r2SCAN+rVV10//rev-vdW-DF2 gives N2H4(ads) → 2 NH2(ads) on Mo(110) with 8.9 preadsorbed Cl atoms per nm² (1.12 nm² cell) (remark: the same calculation in rev-vdW-DF2 missed its lab check on clean surfaces' barriers; the layer rearranges into a higher form than its reference, and a lower one may exist) an activation barrier from the adsorbed reactant of 0.73 eV, a reverse activation barrier from the separately adsorbed products of 2.40 eV and an energy of the transition state less that on the clean surface, both relative to the gas of 1.74 eV.

rev-vdW-DF2 gives the reaction Ru(CH3C(O)CHC(CH2)O)(acac)2* → Ru(acac)2* + CH3C(O)CHC(CH2)O* on Ru(0001) precovered with 15.7 Si per nm² (1.59 nm² cell, acac: acetylacetonate) (remark: this method missed its lab check on clean surfaces' barriers; the search may have missed a lower arrangement of the layer) an activation barrier from the adsorbed reactant of 0.40 eV and a reverse activation barrier from the separately adsorbed products of 2.59 eV.